Simulation summary

We ran DFT (LDA) on Al$_{2}$CoNi (P4/mmm, #123) (pressure: 4 GPa) and found that its density of electronic states g(E) within roughly 0.2 eV on either side of the Fermi level is 0.533 states/eV per atom and its mean magnitude of the group velocity on the Fermi surface is 4.024 10⁵ m/s. We ran GFN1-xTB (tight binding) on CSi (P$\bar{6}$m2, #187) and found that its density of electronic states g(E) within roughly 0.2 eV on either side of the Fermi level is 0.405 states/eV per atom, its mean magnitude of the group velocity on the Fermi surface is 5.678 10⁵ m/s and its E − E(Cm) is 1143 meV atom⁻¹.